Computed values

DFT-PBEsol predicts that Cu2NiPb (Fm-3m) has a frequency of the lowest Γ-point optical mode (negative values denote imaginary frequencies) of 113.0 cm⁻¹. PET-MAD-S 1.6 (machine-learned potential) gives Ag4Cu5SbSn2 (Cm) (remark: doubtful: it relaxed to a cell whose proportions differ from the given one's by over 8%) a frequency of the lowest Γ-point optical mode (negative values denote imaginary frequencies) of 22.74 cm⁻¹. PBE+D3(BJ) gives indium(II) telluride (R3m) (in the InSe lattice) a frequency of the lowest Γ-point optical mode (negative values denote imaginary frequencies) of 36.55 cm⁻¹. DFT-PBE gives AsMg2RbS (I-4m2) a frequency of the lowest Γ-point optical mode (negative values denote imaginary frequencies) of 46.78 cm⁻¹. As measured, unstrained InPS4 (I-4) has a refractive index of 2.3495 (at 643.8 nm, in the basal plane). DFT-PBEsol gives InPS4 (I-4) (ε_biax = +1.5% in the (100) plane) a frequency of the lowest Γ-point optical mode (negative values denote imaginary frequencies) of 75.42 cm⁻¹, an average high-frequency dielectric constant of 5.861 and a static refractive index n(0) averaged over directions of 2.421. r²SCAN+SOC gives a 2D slab of In2SeTe a frequency of the lowest Γ-point optical mode (negative values denote imaginary frequencies) of 35.44 cm⁻¹. PET-MAD-S 1.6 (machine-learned potential) predicts that fluorite-type cobalt disilicide (strained +4.5% in shear between [001] and [110]) has a frequency of the lowest Γ-point optical mode (negative values denote imaginary frequencies) of 294.6 cm⁻¹. r²SCAN+D3(BJ) predicts that elemental sulfur (P3121) has a frequency of the lowest Γ-point optical mode (negative values denote imaginary frequencies) of 122.8 cm⁻¹.